Simulation summary

amorphous InGaZnO4 (cooled at 270 K/ps), Ga atom (neighbours O at 1.82, 1.84, 1.86, 2.02 and 2.24 Å; nearest metal Zn at 2.99 Å; 2.67 Å from the defect) at interstitial H (charge +1; as a hydroxyl; nearest metals Zn at 2.6 Å, Ga at 2.7 Å, In at 2.7 Å, Zn at 2.7 Å and Zn at 2.8 Å) / r2SCAN (remark: such values missed their lab check; a learned potential made the glass) / gallium-71 quadrupolar coupling C_Q: -28.1 MHz / asymmetry parameter η of the electric field gradient tensor: 0.71